{"compound": "hydroxylated (0001) surface of α-Al₂O₃ with a bridging OH density of 15.3 nm⁻²", "system": "reaction O-H* + O-SiH(NMe2)2* → (O)2SiH(NMe2)* + HNMe2 (later ligand exchange; following O-H* + SiH(NMe2)3 → O-SiH(NMe2)2* + HNMe2; the grafted Si is bonded to one O of the surface), 1.37 nm² cell", "method": "ωB97M-V//r2SCAN+rVV10", "remark": "r2SCAN+rVV10 missed its lab check on barriers; a higher saddle may lie on the way; a lower path may exist; other bonds change too; the by-product is still bonded", "Ea,rev (from adsorbed products) [eV]": 0.79}
{"compound": "single Ti atom adsorbed on a free-standing 2H-MoS₂ monolayer at +2% biaxial strain", "method": "HSE", "remark": "such values missed their lab check", "(2+/+) level relative to the valence band maximum [eV]": 0.38, "(2+/+) level's depth below the conduction band minimum [eV]": 1.37, "absolute (+2/+1) transition level (vacuum level = 0) [eV]": -5.90, "(+/0) level relative to the valence band maximum [eV]": 0.85, "donor ionization energy (+/0) [eV]": 0.90, "absolute (+1/0) transition level (vacuum level = 0) [eV]": -5.42}
{"compound": "adsorbate-free Al(111) surface", "system": "ordered monolayer of the carboxylic acid C7H5F9O2 (R-COOH → RCOO* + ½ H2, R = 1H,1H,2H,2H-perfluorohexyl), 2.42 molecules per nm², 1 per cell", "method": "optB88-vdW on rev-vdW-DF2 geometries", "remark": "not checked against measurements; a thicker slab binds a little more weakly", "per-molecule reaction energy ΔEr (from the uncoated surface and gaseous reactant, ΔEr < 0 favorable) [eV]": -2.54}
{"compound": "shorted VN/PbZr₀.₅Ti₀.₅O₃/VN ferroelectric capacitor (tetragonal P4mm film, all layers (001)-oriented)", "system": "17 cation planes thick, ending in PbO, ordered alloy, rock-salt VN strained to fit the film, abrupt single-domain model, at the interface that the polarization points away from", "method": "r2SCAN+rVV10", "remark": "not checked against measurements", "area-normalised count of contacts from film oxygen to electrode vanadium [per nm²]": 6.3, "minimum distance between O in the film and V in the electrode [Å]": 1.71, "average O–V contact length (O in the film, V in the electrode) [Å]": 1.74, "area-normalised count of contacts from film lead to electrode vanadium [per nm²]": 6.3, "minimum distance between Pb in the film and V in the electrode [Å]": 3.03, "average Pb–V contact length (Pb in the film, V in the electrode) [Å]": 3.03}
{"compound": "ionization of [Cr(C₆H₅O₂)(H₂O)₄]²⁺ in water to H⁺ and the conjugate base [Cr(C₆H₄O₂)(H₂O)₄]⁺", "system": "ligand, in any protonation state: catecholate", "method": "ωB97M-V/SMD//B3LYP-D4 with no outer waters and a literature proton hydration energy", "remark": "this method missed its lab check; the method's mean absolute error on like measurements is 4.1 log units", "pK_a at 25 °C": -6.9, "ΔrG⦵(25 °C) [kJ mol⁻¹]": -39.6}
{"compound": "the reaction Rh(hfac)(CO)2* → Rh(CF3C(O)CC(CF3)O)(CO)2* + H* on Rh(111) precovered with 11.4 Al per nm²", "system": "1.57 nm² cell, hfac: hexafluoroacetylacetonate", "method": "optB88-vdW//rev-vdW-DF2", "remark": "the same calculation in rev-vdW-DF2 missed its lab check on clean surfaces' barriers; the surface itself rearranges; it may split as it lands; the layer has a lower arrangement that the search missed; the layer rearranges into a higher form than its reference, and a lower one may exist; the search may have missed a lower arrangement of the layer", "Ea from the adsorbed reactant [eV]": 2.32}
{"compound": "bare Pd(111) slab", "system": "surface Pd atom (bonded to 9 Pd, and to W of the adsorbate; 0.1 Å above the adsorbate-free surface's top heavy atom; one of 3 alike) beside the adsorbed product of the step WF6 → WF5* + F*, coverage 0.95 per nm²", "method": "r2SCAN on r2SCAN+rVV10 geometries", "remark": "the product may have lower forms", "ground-state partial charge on Pd from Bader analysis [e]": -0.04, "QTAIM charge of Pd in the presence of the core hole, including the hole's charge [e]": 0.15, "highest minus lowest initial-state Pd 3d5/2 core-level shift (CLS) among like atoms [eV]": 0.08}
{"compound": "β-Ga2O3", "space_group": "C2/m", "system": "Se on O's site, on the O site with 3 Ga neighbours at a mean 1.91 Å, net spin 1 μB at charge +3 and 0 μB at charge +2", "method": "r²SCAN", "remark": "one charge is never the lowest (negative U); from an extrapolated curve; such barriers missed their lab check, and real ones can be far lower", "Marcus barrier for electron capture in charge state +3 [eV]": 1.01}
{"compound": "a-As₂Se₃", "system": "reaction As-Se + HF → As-F + H-Se of one molecule with one As-Se bond, at one 2.43 Å bond picked for a low product, with the attacked As bonded to 3 Se, and the leaving Se to 2 As at an angle of 88° to the bond", "method": "PBE0-D3(BJ) on r2SCAN+rVV10 geometries", "remark": "the same calculation in r2SCAN+rVV10 missed its lab check on reaction energies; a learned potential made the glass", "product-state energy with the free molecule plus empty glass as the zero of energy (negative = more stable) [eV]": 0.13}
{"compound": "hydroxyl-terminated wurtzite ZnO(0001) with bridging OH at a surface density of 5.6 nm⁻²", "system": "C atom (in C2H5OZn; bonded to 2 H, O and C) of the adsorbed product of the step O-ZnEt* + H2O2 → O-Zn(OEt)* + H2O (earlier: ZnEt2 binds at O-H and loses Et as C2H6), coverage 0.92 per nm²", "method": "HSE06 ΔSCF on r2SCAN+rVV10 geometries", "remark": "not checked against measurements; the slab has an unscreened polarization field; the product may have lower forms", "shift in C 1s core-electron binding energy from that of C bonded to 3 H and C in gas-phase ZnEt2 [eV]": -1.01}
{"compound": "bare amorphous InGaZnO₄", "system": "band of the rock of CH3 bonded to two Zn (mixed with the motion of the slab's own bonds; the lower in wavenumber of 2 such; one mode per cell) at the reacting site after the step AlMe2* → AlMe* + Me* (earlier: AlMe3 monomer dissociates at its bond to Me), 1.2 nm² cell", "method": "rev-vdW-DF2", "remark": "not checked against measurements; one small patch, and a learned potential made the glass; the product may have lower forms", "IR intensity per cell with the field normal to the surface [km/mol]": 1.6}
{"compound": "zircon-type hafnium silicate", "system": "La at the Hf position (La(Hf)), net spin 1 μB at charge 0 and 0 μB at charge -1", "method": "r²SCAN", "remark": "less sure for a partly filled level; from an extrapolated curve; such barriers missed their lab check, and real ones can be far lower", "hole capture barrier Eb (classical, CCD, initial charge state q = -1) [eV]": 0.04, "non-radiative hole-capture barrier by Marcus theory, starting from charge state -1 [eV]": 0.04}
{"compound": "adsorbate-free Ti(0001) surface", "system": "ordered monolayer of the thiol C10H5F17S (R-SH → RS* + ½ H2, R = 1H,1H,2H,2H-perfluorodecyl)", "method": "r2SCAN+rVV10 on rev-vdW-DF2 geometries", "remark": "this kind of calculation missed its lab check; r2SCAN+rVV10's magnetism here may be an artefact; at one density or more, without spin, though the layer may be magnetic", "packing density with the lowest energy per molecule among 2.25, 2.69 and 3.37 [molecules/nm²]": 2.25}
{"compound": "interstitial O near the interface of SiO₂ on the polar faces of 4H-SiC", "system": "3.1 Å into the amorphous SiO2 from interface 1, the Si face, (0001), of 4H-SiC against SiO2, bonded to 1 O + 1 Si at charge 0, bonded to 2 Si at charge -2", "method": "HSE", "remark": "one site in one model; a metastable level; this method missed its lab check; includes rebonding", "ΔQ = (Σ mi ΔR_i²)^½ between charge states 0 and -1 [amu^½ Å]": 11.0}
{"compound": "layered hexagonal (held flat) Al0.75Sc0.25N with C on 4.17% of the anion sites and O on 4.17% of the anion sites", "system": "stress-free, one quasi-random Al36Sc12C2N44O2 cell", "method": "r2SCAN+rVV10", "remark": "not checked against measurements", "lattice parameter a [Å]": 3.385, "cell parameter c [Å]": 4.299}
{"compound": "amorphous SiO₂ with 4.1 OH/nm²", "system": "band of the antisymmetric Si-O stretch of O bonded to two Si (one mode per cell) at the reacting site before the step O-H* + O-SiMe2(NMe2)* → (O)2SiMe2* + HNMe2 (earlier: SiMe2(NMe2)2 binds at O-H and loses NMe2 as HNMe2), 1.5 nm² cell", "method": "GGA-PBEsol", "remark": "one small patch, and a learned potential made the glass", "average length of the bonds undergoing the stretching vibration [Å]": 1.649}
{"compound": "pristine NiSi(010) in the Pnma setting with b as the smallest lattice parameter", "system": "C atom (bonded to 2 H and 2 C; one of 2 alike) of intact adsorbed BuSH, coverage 0.89 per nm²", "method": "RPBE ΔSCF on r2SCAN+rVV10 geometries", "remark": "not checked against measurements; the thin slab distorts; the surface is metastable, as it has a lower form; at best metastable, as a reacted form is lower; the hole is probably overscreened in this small cell", "core-level C 1s binding-energy shift (relative to C bonded to 2 H and 2 C in gaseous BuSH, the lower in binding energy of 2 such, after adding the adsorbate-free surface's work function) [eV]": -0.98}
{"compound": "ordered In₀.₂₅Al₀.₇₅As", "space_group": "P4̄3m, cubic", "system": "Ru interstitial (Ruᵢ), an ordered alloy", "method": "HSE", "remark": "a lower state may be missing; this method missed its lab check", "maximum stable charge state [e]": 2}
{"compound": "ZrSiO4", "space_group": "I41/amd", "system": "La on Zr's site next to P on Si's site, in its lowest form at each charge", "method": "HSEsol", "remark": "not checked against measurements", "minimum principal component of the elastic dipole tensor for q = 0 (positive = expansive) [eV]": 18.5, "second-largest principal component of the elastic dipole tensor for charge state 0 (positive if the defect expands the lattice) [eV]": 22.9, "largest principal value of the elastic dipole tensor in charge state 0 (positive for lattice expansion) [eV]": 23.2}
{"compound": "interstitial oxygen near the interface between HfSiO₄ and Si(001)", "system": "0.7 Å into the Si from interface 2, the lower (001) face of Si against HfSiO4, bonded to 2 Si at charge 0", "method": "r²SCAN", "remark": "one site in one model; shallow levels aren't counted", "equilibrium charge state for any Fermi level position in the Si gap [e]": 0.00}
{"compound": "reactant-side complex (gas-phase ligand exchange, RuHCl(CO)₃ + AlH₃ → RuH₂(CO)₃ + AlH₂Cl)", "system": "singlet", "method": "ωB97X-D3(BJ)", "distance between the Al and Cl atoms that become bonded in the reaction [Å]": 4.50, "Mayer bond order of the new Al–Cl bond made by the reaction": 0.02}
{"compound": "NbP (niobium phosphide)", "space_group": "I4₁md, tetragonal", "system": "NbAs-type structure, in shear on (001) along [110], other stresses relaxed", "method": "GGA-PBEsol", "shear force per unit deformed area at 21% shear strain [GPa]": 17.1, "shear force per unit deformed area at 24.5% shear strain [GPa]": 16.5}
{"compound": "organosilicate glass (SiCOH) with CH3/Si = 1/3 (Si₃₀C₁₀O₅₅H₃₀ model)", "system": "reaction Si-CH3 + CH3OH → Si-OCH3 + CH4 of one molecule with one Si-CH3 bond, at one 1.83 Å bond picked as typical, with the attacked Si bonded to O at 1.61, O at 1.62, O at 1.64 and C at 1.83 Å, and the leaving C to 3 H and 1 Si at angles of 110°, 111° and 112° to the bond, at the transition state", "method": "r2SCAN+rVV10", "remark": "the glass is a bond-switching model", "imaginary frequency (rest of the glass fixed) [cm-1]": 1126, "Si–C distance (attacked atom to leaving atom) [Å]": 2.19, "Si···O separation of the attacked centre and the guest molecule's O [Å]": 1.75, "distance between the O of the molecule and the transferred H [Å]": 1.12, "r(leaving C···transferred H) [Å]": 1.49}
{"compound": "4H-silicon carbide", "system": "F–Al complex (Fᵢ–Al(Si)), 4H polytype, charge -1, spin 1/2, on the hexagonal site of Si, about C1 symmetry, nucleus: Al with 1 F at 1.77 Å and 3 C at 1.94 to 1.99 Å, part of the defect, 2.44 Å from the atom with the most spin", "method": "r2SCAN on HSE06 geometries", "remark": "this charge is never the stable one; the isotropic part lacks core polarization", "²⁷Al isotropic hyperfine coupling constant [MHz]": -15.1, "b(²⁷Al) = (A∥ − A_iso)/2 [MHz]": 6.27}